Calculated properties

We ran PBEsol+DMFT on VTa2N3 (R32) and found that its max. long-lived d moment (PM state) is 0.062 μB, its instantaneous d-shell moment (maximum over sites) is 1.642 μB and its QP mass enhancement is 1.121.